Calculated properties

wurtzite Al0.67Sc0.33N(0001) capacitor with short-circuited Al(111) electrodes, 8 cation planes thick, ordered alloy with zigzag chains of the rarer cation, fcc Al strained to fit the film, abrupt single-domain model, with 1/3 N removed for each outermost cation at its top interface, at the top electrode
functional: PBEsol on r2SCAN+rVV10 geometries
remark: the same calculation in r2SCAN+rVV10 missed its lab check; an electrode reconstructed; includes any change in the interface's bonding
Φ_n(P away from electrode) − Φ_n(P toward electrode): 0.24 eV

gas-phase dissociation TiCl3(SMe) → TiCl2(SMe) + Cl
functional: B2GP-PLYP-D3(BJ)//ωB97X-D3(BJ)
remark: not checked against measurements
bond dissociation energy at 0 K: 4.26 eV

reactant complex of the gas-phase reaction Mo(MeCp)(CO)(NO) + B(OH)(OSiH3)2 → MoH(OB(OSiH3)2)(MeCp)(CO)(NO), singlet; second reactant: a molecular model of boron's hydroxyl; surface modeled: silica
functional: ωB97X-D3(BJ)
C-Si Mayer bond order (extra bond between the reactants): 0.13
q_Hirshfeld (first reactant fragment): 0.19 e

gaseous V(OiPr)3, name: triisopropoxovanadium
functional: binary-encounter-Bethe (BEB) theory on Hartree-Fock orbitals with an ωB97M-V threshold
remark: not checked against measurements; Hartree-Fock's electronic state may differ from DFT's
total ionisation cross section σ_ion for 50 eV electrons: 27.8 Å²
total ionisation cross section σ_ion for 70 eV electrons: 30.4 Å²
total ionisation cross section σ_ion for 100 eV electrons: 30.3 Å²
total ionisation cross section σ_ion for 200 eV electrons: 24.9 Å²
total ionisation cross section σ_ion for 500 eV electrons: 15.0 Å²
total ionisation cross section σ_ion for 1000 eV electrons: 9.21 Å²